Formula & Space group & Case & Theory & Remark & Result \\
\hline
KLaSn2O6 & P4/mmm & - & DFT-PBEsol & - & mean atomic volume 13.4 Å³/atom \\
AlB7N8 & P-6m2 & at 1.5 GPa & DFT (LDA) & - & calculated minimum direct band gap 2.400 eV \\
Pb2SbVO6 & P4/mmm & - & PET-OMat-S (machine-learned potential) & - & lowest optical-branch frequency at the BZ center (negative for an imaginary mode) -73.15 1/cm \\
Pb2TiSnO6 & Pmm2 & -2.4% biaxial strain in the (001) plane & DFT-PBEsol & - & strain energy E_s 8.354 meV/atom; average in-plane stress (tensile positive) -2.713 GPa \\
Ba2LaTaO6 & R-3 & +1% biaxial strain in the (0001) plane & DFT-PBEsol & - & mean atomic volume 16.1 Å³/atom \\
WFePtNi & P4mm & - & DFT-PBEsol & doubtful: it includes the strain energy of another functional's geometry & heat of formation -0.07 eV per atom \\
Li3Cu2SbO6 & C2/m & - & AM05 & - & heat of formation -1.32 eV per atom \\
YAlO3 & R32 & -1.2% uniaxial strain along [1-100] & DFT-PBEsol & - & lowest optical-branch frequency at the BZ center (negative for an imaginary mode) 125.6 1/cm \\